Calculated properties

crystal; system; theory; remark; result
AlAs (F-43m) with Ge on 3.12% of the Al sites (6.8×10²⁰ cm⁻³); periodic array of neutral dopants, at the undoped r2SCAN lattice, no spin-orbit coupling; TASK on r2SCAN geometries; not checked against measurements; "band velocity relative to the undoped band's (corrected for the array's band folding, conduction band, at the level that one electron per dopant would reach) 0.98; spectral weight kept by the unfolded band (conduction band, at the level that one electron per dopant would reach) 92 %; share of the band on Ge (conduction band, at the level that one electron per dopant would reach) 7.6 %; share of the band on the replaced atom before doping (conduction band, at the level that one electron per dopant would reach) 1.7 %"
F-43m AlP host with selenium incorporated at 1.56% of the phosphorus lattice positions (3.8×10²⁰ cm⁻³); non-SOC calculation, ordered array of neutral impurities, host at its undoped r2SCAN lattice constants; HSE06 on r2SCAN geometries; not checked against measurements; "band velocity relative to the undoped band's (corrected for the array's band folding, at the Fermi surface) 1.02; spectral weight kept by the unfolded band (at the Fermi surface) 94 %; share of the band on Se (at the Fermi surface) 1.7 %; share of the band on the replaced atom before doping (at the Fermi surface) 0.7 %"
Ce-substituted anatase TiO2 (I41/amd) ([Ce] = 4.6×10²⁰ cm⁻³, 1.56% of Ti sites); non-SOC calculation, ordered array of neutral impurities, host at its undoped r2SCAN lattice constants; LAK on r2SCAN geometries; not checked against measurements; "band velocity relative to the undoped band's (corrected for the array's band folding, conduction band, at the level that one electron per dopant would reach) 0.93; spectral weight kept by the unfolded band (conduction band, at the level that one electron per dopant would reach) 86 %; share of the band on Ce (conduction band, at the level that one electron per dopant would reach) 7.4 %; share of the band on the replaced atom before doping (conduction band, at the level that one electron per dopant would reach) 1.5 %"
ZnO (space group P63mc) doped with 1.2×10²¹ cm⁻³ Bi (2.78% of the Zn sublattice); non-SOC calculation, ordered array of neutral impurities, host at its undoped r2SCAN lattice constants; HSE06 on r2SCAN geometries; not checked against measurements; "band velocity relative to the undoped band's (corrected for the array's band folding, at the Fermi surface) 0.92; spectral weight kept by the unfolded band (at the Fermi surface) 83 %; share of the band on Bi (at the Fermi surface) 4.5 %; share of the band on the replaced atom before doping (at the Fermi surface) 1.3 %"